When an In atom (neighbours O at 2.07, 2.12, 2.21, 2.21, 2.25 and 2.37 Å; nearest metal Ga at 3.08 Å; 3.73 Å from the defect) at an O vacancy holding one H (charge 0; as H on metal; the missing O was bonded to 2 In, 1 Ga and 1 Zn; nearest metals Zn at 2.0 Å, In at 2.3 Å, In at 2.3 Å, Ga at 2.3 Å and Ga at 3.3 Å) in In-Ga-Zn oxide (amorphous, 4:1:1 metal atomic ratio) is calculated with LAK on r²SCAN geometries (remark: a learned potential made the glass; it may ionize in a larger cell; this form is never the stable one in HSE06), the net s spin on the atom (in its PAW sphere) is 0.002 electrons, the net p spin on the atom (in its PAW sphere) is 0.000 electrons and the net d spin on the atom (in its PAW sphere) is 0.000 electrons.
We ran HSE06 on r²SCAN geometries on an O atom (neighbours Zn at 1.97 Å (which has 4 O), Zn at 1.98 Å (4 O), Zn at 2.02 Å (4 O), Zn at 2.05 Å (4 O); 2.67 Å from the defect) at interstitial H (charge 0; as H on metal; nearest metals Zn at 1.7 Å, Zn at 1.8 Å, Zn at 3.0 Å, Zn at 3.2 Å and Zn at 3.3 Å) in gallium zinc oxide (amorphous, 1 Ga per 5 Zn) (remark: a learned potential made the glass; this form is never the stable one in HSE06) and found that its net s spin on the atom (in its PAW sphere) is 0.002 electrons and its net p spin on the atom (in its PAW sphere) is 0.066 electrons.
We ran HSE06 on r²SCAN geometries on an O atom (neighbours Ga at 1.87 Å (which has 4 O), Zn at 1.94 Å (4 O), In at 2.07 Å (3 O); 3.43 Å from the defect) at an O vacancy (charge +1; the missing O was bonded to 1 In, 1 Ga and 2 Zn; nearest metals In at 1.6 Å, Zn at 2.3 Å, Zn at 2.5 Å, Ga at 2.7 Å and Zn at 3.5 Å) in amorphous In-Ga-Zn oxide (In:Ga:Zn = 1:1:2) (remark: a learned potential made the glass; this form is never the stable one in HSE06) and found that its net s spin on the atom (in its PAW sphere) is 0.004 electrons and its net p spin on the atom (in its PAW sphere) is 0.062 electrons.
We ran HSE06 on r²SCAN geometries on a Ga atom (neighbours O at 1.88, 1.88, 2.03 and 2.06 Å; nearest metal Ga at 2.85 Å; 2.18 Å from the defect) with the most spin in its sphere at an O vacancy holding two H (charge +1; as one H on metal and a hydroxyl; the missing O was bonded to 3 Ga; nearest metals Ga at 1.8 Å, Ga at 1.9 Å, Ga at 2.3 Å, Zn at 2.8 Å and Ga at 3.0 Å) in gallium zinc oxide (amorphous, 5 Ga per 1 Zn) (remark: a learned potential made the glass; this form is never the stable one in HSE06) and found that its net s spin on the atom (in its PAW sphere) is 0.155 electrons, its net p spin on the atom (in its PAW sphere) is 0.110 electrons and its net d spin on the atom (in its PAW sphere) is 0.009 electrons.
When a Zn atom (neighbours O at 1.88, 1.92, 1.96 and 2.02 Å; H at 1.98 Å; nearest metal Zn at 3.04 Å; 1.98 Å from the defect) at interstitial H (charge 0; as H on metal; nearest metals Zn at 2.0 Å, Ga at 2.3 Å, Ga at 2.5 Å, Zn at 2.6 Å and Zn at 2.7 Å) in amorphous InGaZnO4 is calculated with LAK on r²SCAN geometries (remark: a learned potential made the glass; the structure isn't a minimum in HSE06; this form is never the stable one in HSE06), the net s spin on the atom (in its PAW sphere) is -0.012 electrons, the net p spin on the atom (in its PAW sphere) is -0.008 electrons and the net d spin on the atom (in its PAW sphere) is 0.058 electrons.
When an O atom (neighbours Ga at 1.85 Å (which has 3 O), In at 2.14 Å (5 O), In at 2.19 Å (6 O); 3.09 Å from the defect) at an O vacancy (charge +1; the missing O was bonded to 3 Ga; nearest metals Ga at 1.6 Å, Ga at 1.8 Å, Ga at 2.4 Å, Ga at 3.6 Å and Ga at 3.7 Å) in In-Ga-Zn oxide (amorphous, 1:4:1 metal atomic ratio) is calculated with LAK on r²SCAN geometries (remark: a learned potential made the glass; this form is never the stable one in HSE06), the net s spin on the atom (in its PAW sphere) is 0.005 electrons and the net p spin on the atom (in its PAW sphere) is 0.061 electrons.
When an In atom (neighbours O at 2.11, 2.13, 2.14, 2.19 and 2.27 Å; nearest metal In at 3.12 Å; 5.43 Å from the defect) at an O vacancy holding one H (charge 0; as H on metal; the missing O was bonded to 4 In; nearest metals In at 1.9 Å, In at 2.3 Å, Zn at 2.6 Å, In at 2.8 Å and In at 2.9 Å) in amorphous In-Ga-Zn oxide (In:Ga:Zn = 10:1:1) is calculated with r2SCAN meta-GGA (remark: a learned potential made the glass; it may ionize in a larger cell; this form is never the stable one in HSE06), the net s spin on the atom (in its PAW sphere) is 0.003 electrons, the net p spin on the atom (in its PAW sphere) is 0.000 electrons and the net d spin on the atom (in its PAW sphere) is 0.000 electrons.
When an In atom (neighbours O at 2.05, 2.14, 2.16, 2.16 and 2.26 Å; nearest metal Ga at 2.97 Å; 2.91 Å from the defect) at interstitial H (charge 0; as H on metal; nearest metals Ga at 1.7 Å, Ga at 2.7 Å, In at 2.9 Å, Ga at 3.0 Å and Ga at 3.1 Å) in In-Ga-Zn oxide (amorphous, 1:2:1 metal atomic ratio) is calculated with HSE06 on r²SCAN geometries (remark: a learned potential made the glass; this form is never the stable one in HSE06), the net s spin on the atom (in its PAW sphere) is -0.001 electrons, the net p spin on the atom (in its PAW sphere) is -0.001 electrons and the net d spin on the atom (in its PAW sphere) is 0.000 electrons.
When an H atom (neighbours Zn at 1.72 Å (which has 4 O), In at 1.89 Å (4 O); nearest O at 2.49 and 2.52 Å) at interstitial H (charge 0; as H on metal; nearest metals Zn at 1.7 Å, In at 1.9 Å, In at 3.4 Å, In at 3.5 Å and Zn at 3.6 Å) in amorphous In-Ga-Zn oxide (In:Ga:Zn = 3:1:1) is calculated with r2SCAN meta-GGA (remark: a learned potential made the glass; the structure isn't a minimum in HSE06; this form is never the stable one in HSE06), the net s spin on the atom (in its PAW sphere) is 0.097 electrons.
When an O atom (neighbours Ga at 1.81 Å (which has 4 O), In at 2.13 Å (5 O), In at 2.13 Å (6 O); 2.44 Å from the defect) at interstitial H (charge 0; as H on metal; nearest metals Ga at 2.2 Å, In at 2.8 Å, Ga at 2.8 Å, Ga at 3.0 Å and Ga at 3.1 Å) in indium gallium oxide (amorphous, 1 In per 5 Ga) is calculated with LAK on r²SCAN geometries (remark: a learned potential made the glass; the structure isn't a minimum in HSE06; this form is never the stable one in HSE06), the net s spin on the atom (in its PAW sphere) is 0.004 electrons and the net p spin on the atom (in its PAW sphere) is 0.079 electrons.
When an In atom (neighbours O at 2.08, 2.10, 2.11 and 2.13 Å; nearest metal Zn at 3.02 Å; 4.91 Å from the defect) at an O vacancy (charge +1; the missing O was bonded to 2 In and 2 Zn; nearest metals In at 1.9 Å, Zn at 2.2 Å, In at 2.3 Å, Zn at 2.6 Å and In at 3.4 Å) in amorphous In-Ga-Zn oxide (In:Ga:Zn = 4:2:3) is calculated with HSE06 on r²SCAN geometries (remark: a learned potential made the glass; this form is never the stable one in HSE06), the net s spin on the atom (in its PAW sphere) is 0.001 electrons, the net p spin on the atom (in its PAW sphere) is 0.001 electrons and the net d spin on the atom (in its PAW sphere) is 0.000 electrons.
When an H atom (neighbours Ga at 1.69 Å (which has 3 O), Zn at 1.75 Å (3 O); nearest O at 2.65 and 2.75 Å) at an O vacancy holding one H (charge 0; as H on metal; the missing O was bonded to 1 Ga and 2 Zn; nearest metals Ga at 1.8 Å, Zn at 1.9 Å, Zn at 2.1 Å, Zn at 3.0 Å and Ga at 3.4 Å) in gallium zinc oxide (amorphous, 1 Ga per 2 Zn) is calculated with r2SCAN meta-GGA (remark: a learned potential made the glass; this form is never the stable one in HSE06), the net s spin on the atom (in its PAW sphere) is 0.000 electrons.